DFT results

NbWSeSTe2 in P3m1 (1:1 superlattice) was studied in DFT-LDA (remark: doubtful), where its electronic density of states near the Fermi level (within about 0.4 eV) equals 0.468 states/eV per atom.
Within DFT (PBE), Ni7Sn4 in P-6m2 is found to have an electronic density of states near the Fermi level (within about 0.4 eV) of 0.593 states/eV per atom.